Calculated properties

## SbMnO$_3$ [I4mm, #107]
rev-vdW-DF2 results
formation energy per atom: -1.46 eV atom⁻¹

## Ga$_6$NP$_3$Sb$_2$ [P3m1, #156]
r2SCAN meta-GGA results
formation energy per atom: -0.20 eV atom⁻¹

## GaIn$_2$N$_3$ [Cmc2$_1$, #36]
PET-OMAD-S+D3(BJ) (machine-learned potential) results
formation energy per atom: -0.27 eV atom⁻¹

## SnHfCa$_2$O$_6$ [C2/m, #12]
LAK results
remark: doubtful: it includes the strain energy of another functional's geometry
formation energy per atom: -3.16 eV atom⁻¹